First-principles data

According to r2SCAN, ScMg2TiCu4 (P4/mmm) has a mean Bader basin volume (Sc) of 11.6 Å³, a mean Bader basin volume (Mg) of 5.7 Å³, a mean Bader basin volume (Ti) of 11.3 Å³ and a mean Bader basin volume (Cu) of 21.8 Å³. At the r2SCAN level, Al$_3$CuSc$_2$ (P6$_3$/mmc) shows a mean Bader basin volume (Sc) of 12.4 Å³, a mean Bader basin volume (Cu) of 22.4 Å³ and a mean Bader basin volume (Al) of 18.3 Å³. At the r2SCAN level, Al$_8$Cr$_4$Sc (I4/mmm) shows a mean Bader basin volume (Sc) of 12.6 Å³, a mean Bader basin volume (Cr) of 17.1 Å³ and a mean Bader basin volume (Al) of 15.5 Å³. At the r2SCAN level, GaAu$_4$Mg$_2$ (C2/m) shows a mean Bader basin volume (Mg) of 5.9 Å³, a mean Bader basin volume (Au) of 26.5 Å³ and a mean Bader basin volume (Ga) of 12.9 Å³. At the r2SCAN level, Pt$_4$PdMg$_5$ (P4/mmm) shows a mean Bader basin volume (Mg) of 5.2 Å³, a mean Bader basin volume (Pd) of 24.8 Å³ and a mean Bader basin volume (Pt) of 26.0 Å³. At the r2SCAN level, InRhLa (C2/m) shows a mean Bader basin volume (La) of 23.1 Å³, a mean Bader basin volume (Rh) of 23.2 Å³ and a mean Bader basin volume (In) of 25.8 Å³. According to r2SCAN, Al$_3$GaPt$_4$Y$_2$ (P-4m2) has a mean Bader basin volume (Y) of 15.4 Å³, a mean Bader basin volume (Pt) of 29.1 Å³, a mean Bader basin volume (Ga) of 14.3 Å³ and a mean Bader basin volume (Al) of 6.8 Å³. According to r2SCAN+U, SrCrP$_2$O$_8$ (C2/m) has a mean Bader basin volume (Sr) of 17.5 Å³, a mean Bader basin volume (Cr) of 6.7 Å³, a mean Bader basin volume (P) of 2.8 Å³ and a mean Bader basin volume (O) of 14.8 Å³. According to r2SCAN+rVV10, C24H20N2O12 (P-1) has a mean Bader basin volume (C) of 8.8 Å³, a mean Bader basin volume (H) of 4.1 Å³, a mean Bader basin volume (O) of 17.5 Å³ and a mean Bader basin volume (N) of 13.4 Å³. At the r2SCAN level, Zn$_3$Pd$_{13}$ (Amm2) shows a mean Bader basin volume (Pd) of 15.4 Å³ and a mean Bader basin volume (Zn) of 11.2 Å³. At the r2SCAN level, RuCd$_2$Na$_3$O$_6$ (C2/m) shows a mean Bader basin volume (Na) of 8.1 Å³, a mean Bader basin volume (Cd) of 14.6 Å³, a mean Bader basin volume (Ru) of 10.0 Å³ and a mean Bader basin volume (O) of 14.0 Å³. According to r2SCAN+U, NiMg$_{30}$CaO$_{32}$ (P4/mmm) has a mean Bader basin volume (Ca) of 9.7 Å³, a mean Bader basin volume (Mg) of 4.5 Å³, a mean Bader basin volume (Ni) of 8.6 Å³ and a mean Bader basin volume (O) of 14.1 Å³.